interface between AlSn and a-SiO2
functional: r2SCAN with HSE06 band edges
remark: a learned potential made the glass; doubtful
p-SBH: 5.001 eV

a-Zr0.9Zn0.1O1.9/gallium nitride insulator-semiconductor interface
functional: r2SCAN with hybrid band edges
remark: a learned potential made the glass
valence band offset (VBO, hole barrier): 1.062 eV

interface between crystalline HfTi and a-ZrO2
functional: r2SCAN with HSE06 band edges
remark: a learned potential made the glass; doubtful
p-SBH: 4.244 eV

interface between largely disordered Al3Pb and a-HfO2, with 7 interfacial O atoms per nm²
functional: r2SCAN with HSE06 band edges
remark: a learned potential made the glass; doubtful
p-SBH: 4.381 eV